Simulation summary

With rev-vdW-DF2, we obtain for an ordered monolayer of the phosphonic acid C6H7O3P (R-PO(OH)2 → RPO3* + H2, R = phenyl) on unmodified TiN (100) surface (3.74 molecules/nm², 1 per cell) an average number of bonds between adsorbate and surface, N_b of 3 per molecule and an average adsorbate–substrate bond length d(O–Ti) of 1.99 Å.